amorphous indium gallium zinc oxide with an atomic ratio of In:Ga:Zn = 2:1:3, O atom (bonded to 3 In and 1 Ga; 3.42 Å from the defect) at an O vacancy (charge +2; the missing O was bonded to 1 Ga and 3 Zn; nearest metals Zn at 2.3 Å, Zn at 2.4 Å, Zn at 2.6 Å, Ga at 3.0 Å and Zn at 3.4 Å)
functional: HSE06 on r²SCAN geometries
remark: such values missed their lab check; a learned potential made the glass
¹⁷O quadrupole coupling C_Q (eQV_zz/h): -2.87 MHz

monoclinic HfO2 (P21/c), Sn on Hf's site next to Zr on Hf's site, charge -1, spin 1/2, about C1 symmetry, nucleus: Zr with 7 O at 2.02 to 2.27 Å, part of the defect, 3.87 Å from the atom with the most spin
functional: DD-PBE0 on HSE06 geometries
remark: this charge is never the stable one; the isotropic part is numerically unsure by about 3 MHz; the isotropic part lacks core polarization
⁹¹Zr Fermi contact term A_iso: -1.43 MHz

amorphous indium gallium zinc oxide with an atomic ratio of In:Ga:Zn = 1:3:2, Ga atom (bonded to 4 O; to 5 O without the defect; 2.31 Å from the defect) at an O vacancy (charge +2; the missing O was bonded to 3 Ga and 1 Zn; nearest metals Ga at 2.1 Å, Ga at 2.3 Å, Ga at 2.3 Å, Zn at 2.4 Å and Ga at 3.0 Å)
functional: r²SCAN
remark: not checked against measurements; a learned potential made the glass; without the cell's charged background, about 0.2 eV higher per unit of positive charge; with the core hole its sign may differ
initial-state Ga 1s binding energy relative to the average for gallium in the defect-free film: 0.43 eV
Ga 1s binding energy shift in the initial-state approximation, relative to the same atom without the defect: 0.43 eV

amorphous indium gallium zinc oxide with an atomic ratio of In:Ga:Zn = 1:3:6, Zn atom (bonded to 4 O at 1.89 to 2.06 Å), pristine structure from quench run 6
functional: r²SCAN
remark: such values missed their lab check; a learned potential made the glass
⁶⁷Zn quadrupolar coupling constant C_Q: 30.4 MHz
electric field gradient asymmetry parameter: 0.63

ordered Hf₀.₅Zr₀.₅O₂ (Pc), complex formed by substitutional F on the O site and substitutional W on the Hf site, polar orthorhombic phase, Hf and Zr in alternate (001) planes, charge 0, spin 3/2, on the O site with 2 Hf and 1 Zr at a mean 2.11 Å, about C1 symmetry, nucleus: F with 1 W at 2.20 Å, 1 Zr at 2.28 Å, 1 Hf at 2.32 Å and 1 O at 2.52 Å, part of the defect, 2.2 Å from the atom with the most spin
functional: HSE06
remark: in a test radical the isotropic part was over 25% off the all-electron value
isotropic ¹⁹F hyperfine coupling constant: 12.0 MHz
anisotropic ¹⁹F hyperfine constant b (A∥ = a + 2b): 8.62 MHz

gas-phase abstraction reaction of Ga(C₂H₅)₃ with NH₂ to give Ga(C₂H₄)(C₂H₅)₂ and NH₃
functional: transition-state theory with Eckart tunneling on r²SCAN-D4//ωB97X-D3(BJ)
remark: overstated, as the saddle lies below the reactants
decadic logarithm of the reaction rate constant in cm³ per molecule per second at 100 °C in the high-pressure limit: -9.2
decadic logarithm of the reaction rate constant in cm³ per molecule per second at 200 °C in the high-pressure limit: -9.2
decadic logarithm of the reaction rate constant in cm³ per molecule per second at 300 °C in the high-pressure limit: -9.1
decadic logarithm of the reaction rate constant in cm³ per molecule per second at 400 °C in the high-pressure limit: -9.2

the reaction SiH2Cl2* → SiH2Cl* + Cl* on Si-terminated IrSi(011) (axes b < a < c) precovered with 2.5 CH2CHCH2 per nm², 1.57 nm² cell
functional: rev-vdW-DF2
remark: this method missed its lab check on clean surfaces' barriers; DFT didn't follow the whole path
ETS − EIS, with the adsorbed reactant as initial state: 0.43 eV
transition-state energy relative to the separately adsorbed products: 1.97 eV
TS energy vs. gas-phase reactant: 0.06 eV

MgO (Fm-3m), Sc on Mg's site, charge 0, spin 1/2, about D4h symmetry, nucleus: O with 5 Mg at 2.02 to 2.11 Å and 1 Sc at 2.21 Å, 2.21 Å from the atom with the most spin, mean of 4 alike
functional: PBEsol on HSE06 geometries
remark: not a gapped ground state in this method
¹⁷O A_iso: -17.1 MHz
A_dip(¹⁷O) (A∥ = A_iso + 2A_dip): -2.41 MHz
¹⁷O quadrupole coupling constant: -0.33 MHz
local spin population from Voronoi analysis: 0.024 electrons

an extra Mg atom in amorphous Na2Si2O5, Fermi level at mid-gap
functional: r²SCAN
remark: not checked against measurements; a learned potential made the glass
equilibrium charge state: 2 e

the reaction N2O* → NO* + N* on Ru(0001) precovered with 2.5 acac per nm², 1.59 nm² cell, acac: acetylacetonate
functional: harmonic transition-state theory on optB88-vdW//rev-vdW-DF2
remark: the same calculation in rev-vdW-DF2 missed its lab check on clean surfaces' barriers
log10(k1/s⁻¹), forward step, T = 200 °C: 11.8
log10(k1/s⁻¹), forward step, T = 300 °C: 11.9
log10(k1/s⁻¹), forward step, T = 400 °C: 12.1
300 °C reverse rate constant per site at unit coverages, log10(k/s⁻¹): -4.3
decadic logarithm of the reactive sticking coefficient at 300 °C in the absence of blocking by the layer: 0.0

In₂O₃ with an amorphous structure, In atom (bonded to 5 O at 2.04 to 2.23 Å), pristine structure from quench run 5
functional: r²SCAN
remark: such values missed their lab check, which had only other elements; a learned potential made the glass
C_Q(¹¹⁵In): 232 MHz
electric field gradient asymmetry parameter: 0.76

bare Co(0001), band of the C-C stretch of CH bonded to two C (mixed with the bend of CH bonded to two C and Co; the 4th highest in wavenumber of 4 such; one mode per cell) at the reacting site after the step aniline → NHPh* + H* (aniline dissociates at a bond to H), 0.8 nm² cell
functional: rev-vdW-DF2
remark: not checked against measurements; the product may have lower forms
IR intensity per cell with the field normal to the surface: 1.5 km/mol